DFT results

formula & case & functional & remark & WF [eV] \\
\hline
S2 Ta1 & 2D slab, 2L, θ = 0°, S-over-hollow registry & r2SCAN meta-GGA & - & 6.08 \\
C & 2D slab & r2SCAN meta-GGA & doubtful & 4.30 \\